Simulation summary

Formula & Symmetry & Case & Functional & Remark & E$_{surf}$ [J/m2] \\
\hline
Hf3InN & Cmcm & (023) surface & GGA-PBEsol & - & 2.0 \\
Ti$_3$Y$_4$GeO$_{14}$ (10$\bar{1}$7) & R$\bar{3}$m & - & r²SCAN & - & 1.4 \\
Nb$_2$MnMg$_2$O$_8$ (111) & C2/c & - & r²SCAN & - & 1.2 \\
Ag4Ta7(AsF6)F42 & P1 & (102) surface & r2SCAN+D4 & - & 0.2 \\
TaZrN (001) & P4/nmm & - & GGA-PBEsol & - & 1.9 \\
LuLa$_{15}$Ba$_8$O$_{32}$ (11$\bar{2}$0) & R$\bar{3}$m & - & r²SCAN & - & 0.9 \\
SbTe$_2$ (10$\bar{1}$0) & P$\bar{3}$m1 & - & r2SCAN+D4 & - & 0.2 \\
LiGe$_3$SbTe$_5$ (10$\bar{1}$7) & R3m & - & r²SCAN & perhaps lowered by a distortion & 0.2 \\
Hg$_3$Ti$_5$ (001) & P4/mmm & - & r²SCAN & - & 1.5 \\
Bi$_8$MnAl$_7$B$_{16}$O$_{48}$ (110) & C2 & - & r²SCAN & - & 0.9 \\
CuSr$_{11}$Ba$_{24}$O$_{36}$ (011) & Pm & - & r²SCAN & - & 0.4 \\
Ag$_2$Sr$_3$ (11$\bar{2}$0) & R$\bar{3}$ & - & r²SCAN & - & 0.5 \\
ZnPbBiSb & R3m & (10-11) surface & r2SCAN+rVV10 & perhaps lowered by a distortion & 0.5 \\
Co$_3$YB$_2$ (10$\bar{1}$2) & P6/mmm & no spin & RPBE & - & 2.2 \\
Zn$_3$CdSe$_4$ (110) & P$\bar{4}$3m & - & r2SCAN+rVV10 & - & 0.5 \\
CuK$_2$AsSe$_4$ (011) & Fddd & - & r²SCAN & - & 0.1 \\
P$_4$O$_3$S$_6$ (110) & P2$_1$/m & - & r2SCAN+rVV10 & - & 0.1 \\
V$_5$B$_6$ (131) & Cmmm & - & r²SCAN & - & 3.2 \\
AgPd$_2$Li (001) & I4/mmm & - & r²SCAN & - & 1.4 \\
BiPd (21$\bar{3}$0) & P6$_3$/mmc & - & r²SCAN & - & 0.8 \\
In$_2$SbS (100) & P4/mmm & - & r2SCAN+rVV10 & perhaps lowered by a distortion & 0.5 \\
Sn$_3$ZnZr$_5$ (10$\bar{1}$0) & P6$_3$/mcm & - & r²SCAN & - & 1.4 \\
GaMg$_6$Ge$_2$ (015) & Immm & - & r²SCAN & - & 0.8 \\
NiRhAl2 & P4/mmm & (101) surface, no spin & r²SCAN & - & 2.2 \\
skutterudite Ir$_2$Sn$_3$Te$_3$ (31$\bar{4}$2) & - & - & r2SCAN+rVV10 & - & 1.2 \\
In$_2$SbTe (210) & P4/mmm & - & r2SCAN+rVV10 & - & 0.5 \\
GaBaN (11$\bar{2}$) & C2/m & - & r²SCAN & - & 0.6 \\
Ga$_2$SiTe (112) & P$\bar{4}$m2 & - & r2SCAN+rVV10 & - & 0.8 \\
orthorhombic perovskite calcium zirconate (100) & - & - & r²SCAN & - & 1.4 \\
Mg$_2$Si$_5$N$_8$ (001) & Cc & - & r²SCAN & may be polar & 2.5 \\
Ir2Al3 & Immm & (001) surface & r²SCAN & - & 1.8 \\
AlSr$_2$NaP$_3$ (001) & C2/m & - & r2SCAN+rVV10 & - & 0.9 \\